Compound & Functional & Remark & Energy difference between the substitutional S–vacancy pair on Ag sites and the most stable state of S there [eV] \\
\hline
S diffusion along the Σ5 (210)[001] symmetric tilt grain boundary in fcc Ag & DFT (PBEsol) & the same calculation in r2SCAN missed its lab check; may depend on the cell's width & 0.12 \\